Calculated properties

formula; case; theory; remark; result
AlN; substitutional S impurity at the N site next to a substitutional Ca impurity at the Al site, charge +1, spin 1/2, about Cs symmetry, nucleus: N with 3 Al at 1.83 to 1.85 Å and 1 Ca at 2.16 Å, 3.78 Å from the atom with the most spin, mean of 2 alike; HSE06; -; "isotropic hyperfine parameter A_iso of ¹⁴N 0.70 MHz; ¹⁴N dipolar HFCC A_dip (A∥ = A_iso + 2A_dip) 1.16 MHz; CQ(¹⁴N) -1.16 MHz; asymmetry parameter η 0.27; ∫(ρ↑ − ρ↓) dV over the atom's Voronoi cell 0.022 electrons; l = 1 component of the spin population in the atom's PAW sphere 0.015 electrons"
h-BN; substitutional Be impurity at the B site next to a substitutional Al impurity at the B site, at the measured lattice, charge 0, spin 1/2, about C1 symmetry, nucleus: N with 2 B at 1.41 Å and 1 Be at 1.55 Å, 2.55 Å from the atom with the most spin; DD-PBE0 on HSE06 geometries; -; "isotropic hyperfine parameter A_iso of ¹⁴N 7.71 MHz; ¹⁴N dipolar HFCC A_dip (A∥ = A_iso + 2A_dip) 3.35 MHz; CQ(¹⁴N) -1.74 MHz; ∫(ρ↑ − ρ↓) dV over the atom's Voronoi cell 0.056 electrons"
GaN; substitutional Mn impurity at the Ga site next to a substitutional Cd impurity at the Ga site, charge 0, spin 3/2, about Cs symmetry, nucleus: N with 1 Mn at 1.79 Å, 2 Ga at 1.96 Å and 1 Cd at 2.26 Å, 1.79 Å from the atom with the most spin; PBEsol on HSE06 geometries; -; "isotropic hyperfine parameter A_iso of ¹⁴N -2.61 MHz; ¹⁴N dipolar HFCC A_dip (A∥ = A_iso + 2A_dip) -1.13 MHz; CQ(¹⁴N) 0.72 MHz; ∫(ρ↑ − ρ↓) dV over the atom's Voronoi cell -0.005 electrons"
beta-Si3N4; Rh interstitial, charge -2, spin 1/2, about C3h symmetry, nucleus: N with 3 Si at 1.73 to 1.74 Å, 6.0 Å from the atom with the most spin, mean of 6 alike; PBEsol on HSE06 geometries; this charge is never the stable one; "isotropic hyperfine parameter A_iso of ¹⁴N 2.03 MHz; ¹⁴N dipolar HFCC A_dip (A∥ = A_iso + 2A_dip) 0.08 MHz; CQ(¹⁴N) -2.24 MHz; ∫(ρ↑ − ρ↓) dV over the atom's Voronoi cell 0.003 electrons"